Calculated properties

Compound  Space group  System  Theory  Remark  Result
clean bixbyite In2O3(111) surface  -  F atom (bonded to 3 In of the surface) of reacted ClF3 (split into ClF2 (on In and O) and F (on In)), surface coverage 0.56 nm⁻²  PBEsol ΔSCF on r2SCAN+rVV10 geometries  not checked against measurements; other products may be lower  F 1s chemical shift referenced to gas-phase ClF3, mean of 3 F bonded to Cl -3.60 eV
In-Ga-Zn oxide (amorphous, 3:1:2 metal atomic ratio)  -  Zn atom (bonded to 4 O; 3.14 Å from the defect) at interstitial H (charge +1; as a hydroxyl; nearest metals Zn at 2.3 Å, Zn at 2.5 Å, Zn at 2.8 Å, Ga at 3.1 Å and Zn at 3.1 Å)  r2SCAN meta-GGA  not checked against measurements; a learned potential made the glass; without the cell's charged background, about 0.2 eV higher per unit of positive charge; with the core hole its sign may differ  initial-state Zn 1s core-level shift (CLS) from the mean Zn binding energy in the defect-free film 0.45 eV; initial-state Zn 1s core-level binding energy shift relative to the same atom in the defect-free structure 0.03 eV
isolated P atom on unsupported monolayer WS2 (1H phase) with one upper-surface S vacancy  -  at the transition state for permeation  rev-vdW-DF2 on r2SCAN+rVV10 geometries  bonds of the sheet break open; new bonds form within the sheet; a lower path may be missing  total spin magnetic moment 1 μB
Mo5Si3  I4/mcm  W5Si3 structure, under uniaxial tensile stress along [100]  r2SCAN meta-GGA  -  strain energy at 15% tensile strain 210.3 meV/atom; strain energy at 17.5% tensile strain 261.1 meV/atom; strain energy at 20% tensile strain 311.8 meV/atom; strain energy at 22.5% tensile strain 361.3 meV/atom